First-principles data

Q: What does r²SCAN give for Mg2In5Bi (space group Pbam)?
A: The states at the Fermi level is 0.43 per eV per atom.

Task: estimate the r²SCAN result for BaAgSn2 (space group Cmcm).
Answer: states at the Fermi level 0.35 per eV per atom

Q: What does r2SCAN+rVV10 give for SnTeSe (space group Pnma)?
A: The states at the Fermi level is 0.12 per eV per atom.

Q: What does r²SCAN give for Ba2Pd3Si5 (space group Ibam)?
A: The states at the Fermi level is 0.40 per eV per atom.

Task: estimate the r²SCAN result for PdAsTe (space group P213).
Answer: states at the Fermi level 0.50 per eV per atom

Task: estimate the r²SCAN result for Cu3MnTe2S2 (space group Cmm2).
Answer: states at the Fermi level 0.37 per eV per atom

Q: What does r²SCAN give for NiSi4P4 (space group P1)?
A: The states at the Fermi level is 0.073 per eV per atom.

Q: What does r²SCAN give for MnFeNiSn (space group F-43m)?
A: The states at the Fermi level is 0.44 per eV per atom.

Q: What does r²SCAN give for Sc6SnAs2Se3 (space group C2/m)?
A: The states at the Fermi level is 0.37 per eV per atom.

Q: What does r²SCAN give for CrMnCo2 (space group P4/mmm)?
A: The states at the Fermi level is 0.67 per eV per atom.

Q: What does r²SCAN give for Sr2AlSi2 (space group C2/m)?
A: The states at the Fermi level is 0.39 per eV per atom.

Task: estimate the r²SCAN result for VMnSi4 (space group C2/m).
Answer: states at the Fermi level 0.31 per eV per atom

Q: What does r²SCAN give for LaCu2Si2 (space group I4/mmm)?
A: The states at the Fermi level is 0.28 per eV per atom.

Task: estimate the r²SCAN result for ScMn2Ni9 (space group P4/mmm).
Answer: states at the Fermi level 0.56 per eV per atom

Q: What does r²SCAN give for MnNi2 (space group I41/amd)?
A: The states at the Fermi level is 0.51 per eV per atom.

Task: estimate the r2SCAN+U result for AgNiTc2O8 (space group C2/m).
Answer: states at the Fermi level 0.35 per eV per atom

Q: What does r²SCAN give for Zr5Sb3P (space group P63/mcm)?
A: The states at the Fermi level is 0.66 per eV per atom.

Task: estimate the r²SCAN result for MgPd2Zn (space group P4/mmm).
Answer: states at the Fermi level 0.22 per eV per atom

Task: estimate the r2SCAN+rVV10 result for NiPtTe2 (space group R3m).
Answer: states at the Fermi level 0.48 per eV per atom

Q: What does r²SCAN give for Ca3AgZn2 (space group P4/mmm)?
A: The states at the Fermi level is 0.67 per eV per atom.

Task: estimate the r²SCAN result for La7Pt2Au2 (space group Imm2).
Answer: states at the Fermi level 0.95 per eV per atom

Task: estimate the r²SCAN result for Sc2Ti4Zn3N3 (space group C2/c).
Answer: states at the Fermi level 0.34 per eV per atom

Task: estimate the r²SCAN result for Cu3Cr9Se16 (space group R3m).
Answer: states at the Fermi level 0.27 per eV per atom

Q: What does r²SCAN give for CoCr4Te8 (space group P-3m1)?
A: The states at the Fermi level is 0.33 per eV per atom.